[r²SCAN] HfV2Al3In (space group Fmm2): average bond length from Al to its 9 closest atoms = 2.721 Å
[GGA-PBEsol] MgSn2O5 (space group Cmcm): lowest Γ-point phonon frequency excluding acoustic modes (imaginary reported as negative) = 86.75 1/cm, directionally averaged lattice thermal conductivity κL at 300 K = 9.211 W/mK, isotropic average of the lattice thermal conductivity tensor at 300 K in the absence of isotopic disorder = 9.302 W/mK
[HSE] Pt2Ag2Zn (space group I4/mmm): average DOS within approximately ±0.2 eV of the Fermi level = 0.244 states/eV per atom, shear modulus (VRH average) = 45.81 GPa, Hill Young's modulus EH = 124.3 GPa, elastic stiffness c11 = 221.4 GPa, elastic stiffness c12 = 79.15 GPa, elastic stiffness c13 = 132.8 GPa
[LAK] PbSn4Te5 (space group R-3m) (remark: doubtful: it includes the strain energy of another functional's geometry): ΔEf = -0.19 eV atom⁻¹
[MS2] Ru2Al3 (space group I4/mmm): average DOS within approximately ±0.2 eV of the Fermi level = 0.239 states/eV per atom
[GGA-PBEsol] TiTa5C3 (space group R3): elastic stiffness c33 = 499.9 GPa, elastic stiffness c44 = 55.94 GPa, Poisson's ratio (Voigt–Reuss–Hill average) = 0.333, isotropic aggregate VP = 5.248 km s⁻¹, S-wave velocity of the polycrystalline material = 2.625 km s⁻¹, Debye temperature from elastic constants = 368.6 K
[B1WC] CdHg2ZnTe4 (space group P-4m2), (110) biaxial strain, ε = -2%: computed minimum direct band gap = 0.655 eV
[OFR2] famatinite-type Cu3AsSe4: mean atomic volume = 21.1 Å³/atom